1. La3MgN [Pm-3m, cubic]: linear response in r2SCAN λ 0.61
2. BaTh3As4 [R-3m, rhombohedral]: linear response in r2SCAN λ 0.29
3. Zr3N2 [R-3c, rhombohedral]: linear response in r2SCAN λ 0.37
4. Na3Ag3Ga8 [Immm]: linear response in r2SCAN λ 0.52
5. SrSmAl4 [F-43m, cubic]: linear response in r2SCAN λ 0.38
6. La2PdCu3 [Imm2, orthorhombic], spin-orbit: if heavy: linear response in r2SCAN λ 0.61
7. ScZrN2 [R-3m, rhombohedral]: linear response in PBEsol λ 0.46
8. Y3Cu6Sn5 [Immm, orthorhombic]: linear response in r2SCAN λ 0.28
9. Y2AgAl3 [R-3m, rhombohedral], spin-orbit: if heavy: linear response in r2SCAN λ 0.35
10. LiSc2O3 [Cmmm, orthorhombic]: linear response in r2SCAN λ 0.46
11. Ba2LaO3 [Immm, orthorhombic]: linear response in r2SCAN λ 0.44
12. Ca3LaIn4 [R-3m, rhombohedral]: linear response in r2SCAN λ 0.53